First-principles data

ordered Hf$_{0.75}$Ti$_{0.25}$SSe in Pm, #6, two-dimensional (2D) nanosheet, 1 layer thick | r²SCAN+D3(BJ) | electron affinity: 5.41 eV
GeNiO$_3$ (0001) surface in R$\bar{3}$, #148, slab thickness = 13.6 Å | r2SCAN | electron affinity: 3.47 eV
B2NP in P-4m2, (100) surface, 7.2 Å film | BEEF-vdW | electron affinity: 4.96 eV
Fr$_2$I$_6$Pt, (111) surface slab, approximately 13 Å thick, indexed in the ordered unit cell, with Cs on the outermost Fr sites | HSE06 | electron affinity: 4.47 eV
Li2TlAsS4 in I-42m, (100) surface, 16.5 Å film | PBEsol | electron affinity: 4.58 eV
LiAlSe2 in I-42d, (110) surface, 4.1 Å film | r2SCAN | electron affinity: 2.83 eV
AlO$_3$Si, (10$\bar{1}$0) surface slab, ≈8-Å-thick layer, indices in the ordered crystal's lattice basis | mBEEF | electron affinity: 2.10 eV
AlB$_2$Ga$_2$P$_5$ (010) surface in Cm, #8, slab thickness = 7.1 Å | r2SCAN | electron affinity: 4.44 eV
AlGa$_2$N$_3$ (100) surface in Cmc2$_1$, #36, slab thickness = 4.7 Å | r2SCAN | electron affinity: 3.85 eV
CaFNSr (11$\bar{2}$0) surface in R3m, #160, slab thickness = 9.0 Å | r2SCAN | electron affinity: 1.68 eV
PtSSe$_3$Zr in Pm, #6, two-dimensional (2D) nanosheet, number of layers: 2 | MS1 (remark: doubtful) | electron affinity: 4.59 eV
monoclinic TaWReS6 in Cm, ultrathin sheet, number of layers: 1 | vdW-DF2 | electron affinity: 5.07 eV
ordered Hf$_{0.6}$Ti$_{0.4}$SSe in Cm, #8, two-dimensional (2D) nanosheet, 1 layer thick | HSE06+D3(BJ) | electron affinity: 5.19 eV
O$_4$PdSr$_2$ (010) surface in Pbam, #55, slab thickness = 4.9 Å | r²SCAN+D3(BJ)-ATM | electron affinity: 2.82 eV
AsGaInN (110) surface in Pmc2$_1$, #26, slab thickness = 13.2 Å | PBEsol | electron affinity: 4.68 eV
cadmium iodide, two-dimensional (2D) nanosheet | PBEsol | electron affinity: 3.83 eV
cadmium diarsenide (001) surface in P4$_1$2$_1$2, #92, slab thickness = 20.6 Å | LDA | electron affinity: 3.99 eV
FrRb2Br3 in P-3m1, (10-10) surface, 4.3 Å film | HSE06 | electron affinity: 1.68 eV
CaF$_{12}$Sb$_2$ in P$\bar{1}$, #2, two-dimensional (2D) nanosheet, number of layers: 2 | HSE06+D3 | electron affinity: 5.11 eV
ordered MoS$_{0.5}$SeTe$_{0.5}$ in Cm, #8, two-dimensional (2D) nanosheet, number of layers: 3 | r²SCAN+rVV10 (remark: doubtful) | electron affinity: 3.63 eV
double perovskite AgAuCl$_6$Cs$_2$ (100) surface in I4/mmm, #139, slab thickness = 7.2 Å | HISS+SOC | electron affinity: 4.56 eV
As$_2$S$_2$Se in P2$_1$/c, #14, two-dimensional (2D) nanosheet, 1 layer thick | r²SCAN+D3(BJ) | electron affinity: 3.52 eV
Sn3Ge2S5Se5 in Cm, sheet, 1 layer | HISS (remark: doubtful) | electron affinity: 5.29 eV
ordered In$_{0.4}$Ga$_{0.2}$Al$_{0.4}$As (010) surface in Imm2, #44, slab thickness = 4.1 Å | PBEsol | electron affinity: 3.85 eV